First-principles data

Formula & Space group & System & Method & Result \\
\hline
BaSrRu2O6 & Imm2 & +1% biaxial strain in the (001) plane & PBE & net magnetic moment μ 0.39 μB/atom \\
Sn$_{2}$CuAu & #164 & (10-10) biaxial strain, ε = -1.6% & PET-MAD-S 1.6 (machine-learned potential) & V/N 20.4 Å3/atom \\
Ta$_{2}$AgSb$_{3}$ & #115 & - & PBE & DOS near E$_{F}$ (about ±0.2 eV) 0.519 states/eV per atom \\
ZrPbN$_{2}$ & #156 & - & PET-MAD-S 1.6+D3(BJ) (machine-learned potential) & formation energy -0.75 eV atom⁻¹ \\